Q: What does HSE06 give for a phosphorus dopant on a tellurium site (next to 1 Cd, 1 Pb and 4 Sn) in tetragonal SnCdPb2Te4 in P4mm (on 1 of 16 sublattice sites)?
A: The N(E) within ~0.4 eV of E_F is 0.214 states/eV per atom.

Task: estimate the LDA result for Sb substituting for S (site 7 of 8) in TiSn3S8 in P3m1 (1 in 24) (remark: doubtful: it includes the strain energy of another functional's geometry).
Answer: substitution energy 2.09 eV

Task: estimate the PBEsol result for a neutral Y vacancy (6-fold site) in YNi2Al3 in P6/mmm (36-atom cell, from the pure elements).
Answer: defect formation energy 3.77 eV

Q: What does PBEsol give for cubic Nb12SeS3 in Fm-3 (remark: doubtful: the cell and its end members may not have kept one structure)?
A: The mixing enthalpy with respect to Pm-3n Nb3S and Pm-3n Nb3Se is 3.335 meV/atom.

Task: estimate the PET-MAD-S 1.6 (machine-learned potential) result for a (10-10)-oriented surface of GaMo2C MAX phase (film thickness 13.1 Å).
Answer: specific surface energy 2.54 J m-2

Task: estimate the r2SCAN result for cubic InFe4Ta in F-43m.
Answer: N(E) within ~0.4 eV of E_F 0.633 states/eV per atom, spin polarization near the Fermi level -7.58 % and largest single-site spin moment (m_max) 2.401 Bohr magnetons

Task: estimate the PBEsol result for an antimony dopant on a rhodium site in B2 InRh (on 1 of 16 sublattice sites).
Answer: N(E) within ~0.4 eV of E_F 0.513 states/eV per atom

Task: estimate the HSE06 result for a zinc dopant on a lead site in clausthalite (PbSe) (on 1 of 16 sublattice sites) (remark: doubtful: it includes the strain energy of another functional's geometry).
Answer: substitution energy 0.27 eV

Q: What does HSE06 give for Al substituting for Zn in Rb2MgZnF6 in P4/mmm (1 in 4)?
A: The theoretical width of the largest electronic gap close to E_F is 7.434 eV and the theoretical HOMO-LUMO gap is 0.000 eV.

Q: What does GAM give for Hf3ZrO in P1?
A: The N(E) within ~0.4 eV of E_F is 0.622 states/eV per atom.

Task: estimate the PET-OMAD-S (machine-learned potential) result for a neutral missing gallium atom in tetragonal AlGa2Sc2 in P4/mbm (30-site supercell, all Δμ = 0 relative to the elemental phases).
Answer: defect formation energy 1.69 eV

Q: What does HISS give for a (100)-oriented surface of tetragonal TaFr2OCl5 in I4mm (film thickness 10.6 Å)?
A: The theoretical band gap E_g is 4.67 eV.